DFT results

| Crystal | Space group | System | Method | Result |
|---|---|---|---|---|
| CsK2Au3As2 | R-3m | - | PET-OMAD-S+D3(BJ) (machine-learned potential) | E$_{form}$ -0.44 eV per atom |
| ZrSnSi2O8 | I-4 | 1 + 1 superlattice | DFT-LDA | volume 9.6 A^3/atom |
| Hf$_2$SiGeO$_8$ | I-4m2 | 1/1 SL | r²SCAN | electron band mass 0.59 m0 |
| ScInN2 | Cmmm | 1 + 1 superlattice | PET-OMat-S (machine-learned potential) | B$_0$ 119 GPa |
| intermetallic CoPd$_3$ | I4/mmm | - | GGA-PBEsol | E$_{form}$ 0.05 eV per atom |
| Ca$_2$SiGeO$_6$ | Fm-3m | 1/1 SL | DFT-LDA | electron band mass 0.34 m0 |
| intermetallic Ti$_2$Pt$_3$ | Cmcm | - | MACE-MPA-0 (machine-learned potential) | E$_{form}$ -0.92 eV per atom |
| Ag2Au2SnGeO4 | P-1 | 2 + 2 superlattice | r²SCAN | theoretical E$_{gap}$ 1.14 eV |
| intermetallic Rh$_3$Pt | I4/mmm | - | PET-MAD-S 1.6 (machine-learned potential) | volume 14.1 A^3/atom |
| intermetallic Zr$_3$CuAuIn | Pmma | 2/2 SL | r²SCAN | E$_{form}$ -0.35 eV per atom |
| intermetallic Mg$_4$Ru$_2$CuAg | P4/mmm | 1/1 SL | r²SCAN | volume 15.5 A^3/atom |
| PtIrCaSiGe | P2$_1$/m | 2/2 SL | r2SCAN+SOC | electronic density of states near the Fermi level (within about 0.4 eV) 0.341 states/eV per atom |